| crystal | symmetry | system | theory | calculated band gap [eV] |
|---|---|---|---|---|
| CoNiInSb | P2₁, No. 4 | (1 0 0) surface, 14.6 Å film | HSE12s | 0.00 |
| Ca₆SeTe₅ | C2/m, No. 12 | - | GLLB-SC | 3.24 |